Computed values

[HSE06 ΔSCF on r²SCAN+rVV10 geometries] (101) surface of α-cristobalite SiO2 with a single-silanol density of 4.9 nm⁻², O atom (in C4H13N2OV; bonded to H and V; accepting 2 H bonds from O) of the adsorbed product of the step O-V(NMe2)3* + H2O → O-V(NMe2)2(OH)* + HNMe2 (earlier: V(NMe2)4 binds at O-H and loses NMe2 as HNMe2), surface coverage 0.61 nm⁻² (remark: its lab check passed, but had no case like this; the product may have lower forms): binding energy E_b of the oxygen 1s level with respect to the vacuum level of the surface without adsorbates (calibrated to one measured line) = 537.82 eV, O 1s chemical shift referenced to the substrate's own O 1s line = -0.13 eV
[r²SCAN ΔSCF on r²SCAN+rVV10 geometries] OH-terminated amorphous Al2O3 (7.2 OH nm⁻²), O atom (bonded to C and Hf; one of 3 alike) of intact adsorbed Hf(OEt)4, surface coverage 0.45 nm⁻² (remark: its lab check passed, but had no case like this; one small patch, and a learned potential made the glass; the surface is metastable, as it has a lower form; a bond of the surface opens): binding energy E_b of the oxygen 1s level with respect to the vacuum level of the surface without adsorbates (calibrated to one measured line) = 535.39 eV, O 1s chemical shift referenced to the substrate's own O 1s line = -0.64 eV, initial-state contribution to the substrate-referenced oxygen 1s binding-energy shift = -0.53 eV, O 1s core-level shift from the substrate line (final-state part only) = -0.11 eV
[HSE06 ΔSCF on r²SCAN+rVV10 geometries] hydroxylated wurtzite ZnO(0001) surface with 5.6 OH per nm² in bridge sites, O atom (bonded to 2 H, and to Zn of the surface; donating 2 H bonds to O) of intact adsorbed H2O, surface coverage 0.92 nm⁻² (remark: the slab has an unscreened polarization field; the slab's own field lowers the top's lines by roughly 0.2 eV against the substrate's; a bond of the surface opens): binding energy E_b of the oxygen 1s level with respect to the vacuum level of the surface without adsorbates (calibrated to one measured line) = 535.38 eV, O 1s chemical shift referenced to the substrate's own O 1s line = 2.26 eV
[r²SCAN ΔSCF on r²SCAN+rVV10 geometries] clean monoclinic HfO2(001) surface, surface O atom (bonded to 2 Hf, and to N of the adsorbate; 0.3 Å below the adsorbate-free surface's top heavy atom) beside intact adsorbed N2O, surface coverage 0.95 nm⁻² (remark: its lab check passed, but had no case like this; the surface is metastable, as it has a lower form): binding energy E_b of the oxygen 1s level with respect to the vacuum level of the surface without adsorbates (calibrated to one measured line) = 538.06 eV, O 1s chemical shift referenced to the substrate's own O 1s line = 2.01 eV, initial-state contribution to the substrate-referenced oxygen 1s binding-energy shift = 1.67 eV, O 1s core-level shift from the substrate line (final-state part only) = 0.34 eV